Formula & Symmetry & Case & Method & Result \\
\hline
rutile SnO2 & P42/mnm & -1% biaxial strain in the (100) plane & SevenNet-l3i5 (machine-learned potential) & strain energy 1.904 meV per atom; average in-plane normal stress (+ tensile, − compressive) -2.423 GPa \\
AcCuOTe & P4/nmm & -1% biaxial strain in the (001) plane & r²SCAN & strain energy 1.676 meV per atom; average in-plane normal stress (+ tensile, − compressive) -1.241 GPa \\
HfTiRuPtSb2 & Cc, monoclinic & +0.8% [010] uniaxial strain & r²SCAN & strain energy 0.708 meV per atom; uniaxial tensile stress (negative in compression) 1.408 GPa \\
ordered Sn0.5Ge0.5Se2 & C2/m, monoclinic & biaxially strained by -0.75% in the (100) plane & LDA & strain energy 0.560 meV per atom; average in-plane normal stress (+ tensile, − compressive) -0.625 GPa \\